| Crystal | System | Functional | Remark | Quadrupole coupling C_Q of ¹⁷O [MHz] |
|---|---|---|---|---|
| amorphous InGaZnO4 of low density (4.75 g/cm³) | O atom (bonded to 1 Ga and 2 Zn at 1.84 to 2.00 Å), defect-free, quenched sample 8 | r²SCAN with semicore states | such values missed their lab check; a learned potential made the glass | 4.77 |